Calculated properties

* rock salt Al0.67Sc0.33N with P on 2.08% of the anion sites, fully relaxed Al₃₂Sc₁₆PN₄₇ supercell, one special quasi-random structure: r2SCAN+rVV10 effective coordination number of phosphorus 5.7, mean bond length around P 2.313 angstrom